Calculated properties

Crystal	Space group	System	Functional	Remark	Defect formation energy [eV]
trigonal InGaPSb	P3m1, No. 156	neutral P vacancy (VP), pure-element reservoirs, 36-atom supercell	rSCAN	doubtful: it includes the strain energy of another functional's geometry	1.17
Ga4Al2N5P	P3m1	neutral Al vacancy (site 2 of 2), 36-atom cell, from the pure elements	PET-OMat-S (machine-learned potential)	-	6.98
BaZrO3	P4/mmm	neutral Ba vacancy, under +1.5% of biaxial strain in the (001) plane, 30-atom cell, from the pure elements	PBE	-	8.31
hexagonal tantalum diselenide (TaSe2)	P63/mmc, No. 194	neutral Ta vacancy (VTa), 24-atom host supercell, Se-rich regime	PBE+D3(BJ)	-	1.66
CuAu-ordered GaP0.5As0.5	-	neutral Ga vacancy (VGa), pure-element reservoirs, 32-atom supercell	MACE-MPA-0 (machine-learned potential)	-	2.55
In5GaSe6	-	neutral antisite Ga on the Se sublattice (GaSe) (site 5 of 6) in a sheet, pure-element reservoirs, 36-atom supercell	r²SCAN	-	3.31
trigonal TaNbN	P31m, No. 157	neutral Ta vacancy (VTa), pure-element reservoirs, 27-atom supercell	r²SCAN	-	2.81
trigonal TiSSe	P3m1, No. 156	neutral native Se interstitial (Se_i), pure-element reservoirs, 27-atom supercell	MACE-MPA-0 (machine-learned potential)	doubtful: it includes the strain energy of another functional's geometry	2.65
rhombohedral ordered Sc0.8In0.2N	R-3m, No. 166	neutral N vacancy (VN) (site 2 of 3), pure-element reservoirs, 30-atom supercell	PBE	doubtful: it includes the strain energy of another functional's geometry	1.97
monoclinic Ga2Al2SnO8	C2/m, No. 12	neutral Ga vacancy (VGa), pure-element reservoirs, 39-atom supercell	MACE-MPA-0 (machine-learned potential)	-	9.89
rhombohedral aluminum fluoride	-	neutral F vacancy (VF), 32-atom host supercell, Al-rich regime	LDA	doubtful: it includes the strain energy of another functional's geometry	2.25
GaAl2As2Sb	P3m1	neutral Sb-on-Ga antisite, 24-atom cell, from the pure elements	PET-OMat-S (machine-learned potential)	-	1.74
tin disulfide (SnS2)	-	neutral antisite Sn on the S sublattice (SnS) in a sheet, 36-atom host supercell, Sn-rich regime	PET-MAD-S 1.6+D3(BJ) (machine-learned potential)	-	1.45
tetragonal ordered Hf0.75Zr0.25O2	I-42m, No. 121	neutral O vacancy (VO) (next to 1 Hf and 1 Zr), pure-element reservoirs, 24-atom supercell	PBE	-	5.94
n = 2 Ruddlesden–Popper Sr3Ti2O7	-	neutral Ti vacancy (VTi), pure-element reservoirs, 24-atom supercell	PBE	-	14.56
Ru2Pt	Immm	neutral Pt vacancy, 27-atom cell, Ru-rich	PBEsol	-	2.74
rhombohedral ScBiAl2O6	R3, No. 146	neutral Al vacancy (VAl) (site 2 of 2), pure-element reservoirs, 40-atom supercell	PBEsol	-	9.75
Al2AsSb	C222	neutral Al vacancy (site 1 of 2), 24-atom cell, from the pure elements	r²SCAN	doubtful: it includes the strain energy of another functional's geometry	3.37
cubic cobalt antimony sulfide (CoSbS)	P213, No. 198	neutral Co vacancy (VCo), pure-element reservoirs, 24-atom supercell	r²SCAN	-	2.42
antifluorite magnesium germanide	-	neutral Ge vacancy (VGe), 24-atom host supercell, Mg-rich regime	PBE+D3(BJ)	doubtful: it includes the strain energy of another functional's geometry	1.70
α-Si3N4	P31c	neutral H interstitial, 28-atom cell, Si-rich	PBE	doubtful: it includes the strain energy of another functional's geometry	4.00
Sb2SeTe2	-	neutral Sb vacancy (VSb) (next to 3 Se and 3 Te) in a sheet, pure-element reservoirs, 35-atom supercell	SevenNet-l3i5 (machine-learned potential)	-	0.90
rhombohedral AlCu	R-3m, No. 166	neutral N interstitial defect (N_i), 32-atom host supercell, Al-rich regime	PBE	doubtful	0.59
trigonal Mg3CdZn2O6	P3m1, No. 156	neutral Mg vacancy (VMg) (site 3 of 3), pure-element reservoirs, 36-atom supercell	PBE	-	8.04